Calculated properties

With r2SCAN, we obtain for Ba6Sr2RhPt in No. 225 a real part of the dielectric function at 633 nm of -3.3 and an optical dielectric constant (imaginary part, 633 nm) of 13. With r2SCAN, we obtain for Ti2Ta2VB6 in Cmmm a ⟨q_Bader⟩(Ti) of 1.38 e, a ⟨q_Bader⟩(Ta) of 0.98 e, a ⟨q_Bader⟩(V) of 1.29 e and a ⟨q_Bader⟩(B) of -1.00 e.